Computed values

Al4AsP3 in P-43m
functional: PBEsol
V/N: 21 Å³ per atom

SnGe₂SSe₂ in P3m1
functional: HSE03
remark: doubtful: the gap is so narrow that the bands may be crossed or inverted
calculated energy gap: 0.0 eV